- the gas-phase reaction Zr(iBu)(OMe)3 → Zr(OMe)3 + iBu: a collision-limit estimate on CCSD(T)//PBE0-D3(BJ) (remark: not checked against measurements) upper-limit estimate of log10(k∞ / s⁻¹) at T = 200 °C -11.1, upper-limit estimate of log10(k∞ / s⁻¹) at T = 300 °C -5.6, upper-limit estimate of log10(k∞ / s⁻¹) at T = 400 °C -1.7
- B3 V2 (Cmcm, no. 63), single-crystalline, (011) top surface, I ∥ [100], specularity parameter p = 0 at all surfaces: r²SCAN + a Boltzmann size-effect model (remark: not checked against measurements; its bulk resistivity comes from a calculation that missed its lab check) electrical resistivity as a 5 nm thin film at 295 K 26.7 uOhm cm, electrical resistivity as a 10 nm thin film at 295 K 19.8 uOhm cm, electrical resistivity as a 20 nm thin film at 295 K 16.1 uOhm cm
- amorphous In-Ga-Zn oxide (In:Ga:Zn = 1:3:2), O atom (bonded to 2 Ga and 1 Zn at 1.85 to 2.01 Å), defect-free, quenched sample 5: LAK on r²SCAN geometries (remark: such values missed their lab check; a learned potential made the glass) C_Q(¹⁷O) 3.77 MHz
- rutile germania, Cu_Ge defect, charge -1, spin 1, about D2h symmetry, nucleus: Cu with 6 O at 1.94 to 1.96 Å, part of the defect and with the most spin: HSE06 (remark: not checked against measurements) ⁶³Cu quadrupole coupling constant CQ -12.0 MHz, η 0.40
- 4-layer stack of BN in Ab Ba Ab Ba stacking, stacking notation starts at the bottom, capitals mark anions: HSE06-D3(BJ) on r²SCAN+rVV10 geometries (remark: not checked against measurements) electrostatic potential of the top vacuum region relative to the bottom one 0.0 mV, out-of-plane 2D polarization (positive upward) 0.000 pC/m
- perovskite SrTiO3 with 1 Zr for Ti in 4 formula units, (111) film at 0% biaxial strain, space group P1, pseudocubic axes a ≤ b ≤ c, single domain at 0 K and fixed strain: LDA (remark: the same calculation in r2SCAN+rVV10 missed its lab check; a very soft mode makes the permittivity uncertain normal to the film; for one orientation of the dopants; the cell is polar, so this may be a frozen ferroelectric's response; omits the quantum motion that keeps real SrTiO3 non-polar) smallest principal value of the zero-frequency dielectric tensor 56.0, intermediate principal value of the static permittivity tensor 153, static dielectric constant κ along the highest-permittivity principal axis 178
- gas-phase reaction SeMe(NHMe) → SeMe + NHMe: a collision-limit estimate on PBE0-D3(BJ) (remark: not checked against measurements) upper-limit estimate of log10(k∞ / s⁻¹) at T = 200 °C -5.2, upper-limit estimate of log10(k∞ / s⁻¹) at T = 300 °C -1.1, upper-limit estimate of log10(k∞ / s⁻¹) at T = 400 °C 1.8
- Ta (Im-3m), in shear on (110) along [001], other stresses relaxed: r²SCAN shear-induced dilatation at 1.4% shear strain 0.0 %, shear-induced dilatation at 3.5% shear strain 0.0 %, shear-induced dilatation at 7% shear strain 0.1 %, shear-induced dilatation at 10.5% shear strain 0.3 %, shear-induced dilatation at 14% shear strain 0.6 %
- β-Si3N4(0001) substrate with reactive-site densities of 6.0 NH2/nm² and 6.0 NH/nm², reaction N-H* + N-SiH2(NEt2)* → (N)2SiH2* + HNEt2 (later ligand exchange; following N-H* + SiH2(NEt2)2 → N-SiH2(NEt2)* + HNEt2; the grafted Si is bonded to one NH of the surface), 1.50 nm² slab cell: r²SCAN+rVV10 (remark: not checked against measurements) reaction energy with products at infinite separation 0.69 eV, reaction energy to the adsorbed products, before desorption 0.30 eV, energy required to desorb the gaseous product 0.39 eV
- oxygen transfer from adsorbed CO2 to the N-terminated ε-TaN(10-11) surface to form adsorbed CO: r²SCAN+rVV10//rev-vdW-DF2 (remark: not checked against measurements) reaction energy with each species adsorbed separately -0.93 eV
- the reaction Ir(MeCp)(chd)* → Ir(chd)* + (MeCp)* on Ir(111), chd: 1,3-cyclohexadiene: r²SCAN+rVV10//rev-vdW-DF2 (remark: this method puts whole depositions too far uphill) reaction energy with each species adsorbed separately -3.18 eV
- amorphous indium gallium zinc oxide with an atomic ratio of In:Ga:Zn = 5:1:3, O atom (bonded to 2 In and 2 Zn; 3.32 Å from the defect) at an O vacancy (charge +2; the missing O was bonded to 2 In and 1 Zn; nearest metals Zn at 2.0 Å, In at 2.4 Å, In at 2.5 Å, In at 3.4 Å and In at 3.5 Å): LAK on r²SCAN geometries (remark: such values missed their lab check; a learned potential made the glass) C_Q(¹⁷O) -2.22 MHz